Calculated properties

## tetragonal V2MgO4 [#88]
r²SCAN+U results
mean Mg Bader volume: 5.2 Å3
mean V Bader volume: 7.8 Å3
mean O Bader volume: 13.5 Å3

## Ti2CoNi9 [P4/mmm]
r²SCAN results
mean Ti Bader volume: 8.8 Å3
mean Co Bader volume: 10.5 Å3
mean Ni Bader volume: 11.8 Å3

## tetragonal AlNiSc2 [#123]
r²SCAN results
mean Sc Bader volume: 11.6 Å3
mean Ni Bader volume: 21.6 Å3
mean Al Bader volume: 25.1 Å3

## La6InGa2 [Immm]
r²SCAN results
mean La Bader volume: 31.3 Å3
mean In Bader volume: 45.7 Å3
mean Ga Bader volume: 30.6 Å3

## tetragonal Mo4Nb5Ta [#123]
r²SCAN results
mean Ta Bader volume: 18.5 Å3
mean Nb Bader volume: 15.5 Å3
mean Mo Bader volume: 18.3 Å3

## trigonal Pb2CaBa3O6 [#164]
r²SCAN results
mean Ba Bader volume: 25.1 Å3
mean Ca Bader volume: 11.0 Å3
mean Pb Bader volume: 26.8 Å3
mean O Bader volume: 15.8 Å3

## KReF5 [C2/c]
r²SCAN results
mean K Bader volume: 20.0 Å3
mean Re Bader volume: 11.9 Å3
mean F Bader volume: 16.6 Å3

## HgGaAlTe2Se2 [C2]
r²SCAN+rVV10 results
mean Hg Bader volume: 27.6 Å3
mean Ga Bader volume: 16.4 Å3
mean Al Bader volume: 7.4 Å3
mean Te Bader volume: 40.5 Å3
mean Se Bader volume: 34.6 Å3